Computed values

Calculations on substitutional Hg (HgC) in cubic diamond (C) (charge +1, spin 3/2, about Td symmetry, nucleus: Hg with 4 C at 1.94 Å, part of the defect, 1.94 Å from the atom with the most spin) with DD-PBE0 on HSE06 geometries (remark: the isotropic part lacks core polarization) yield a Fermi contact hyperfine coupling of ¹⁹⁹Hg of -1083 MHz and an anisotropic ¹⁹⁹Hg hyperfine constant b (A∥ = a + 2b) of 0.00 MHz. Calculations on a substitutional Hg impurity at the Ge site (HgGe) in rutile GeO2 (charge -1, spin 1/2, about D2h symmetry, nucleus: Hg with 6 O at 2.09 to 2.15 Å, part of the defect and with the most spin) with DD-PBE0 on HSE06 geometries (remark: the isotropic part lacks core polarization) yield a Fermi contact hyperfine coupling of ¹⁹⁹Hg of -1484 MHz and an anisotropic ¹⁹⁹Hg hyperfine constant b (A∥ = a + 2b) of -186 MHz.